DFT results

1. low-density a-InGaZnO4 (ρ = 4.75 g/cm³), In atom (neighbours O at 2.05, 2.12, 2.16 and 2.24 Å; nearest metal Ga at 2.98 Å; 1.83 Å from the defect) with the most spin in its sphere at an O vacancy (charge +1; the missing O was bonded to 3 In; nearest metals In at 1.8 Å, In at 2.0 Å, In at 2.2 Å, Zn at 3.2 Å and Zn at 3.4 Å): HSE06 on r2SCAN geometries (remark: not checked against measurements; a learned potential made the glass; this method's Ga and In couplings were 30 to 70% too small in two measured radicals; the isotropic part lacks core polarization; this form is never the stable one in HSE06) Fermi contact term for ¹¹⁵In 2495 MHz, ¹¹⁵In hyperfine coupling tensor principal component (smallest in magnitude) 2409 MHz, middle eigenvalue of the In-115 hyperfine matrix (ordered by magnitude) 2412 MHz, A_max(¹¹⁵In) (hyperfine principal value of largest magnitude) 2665 MHz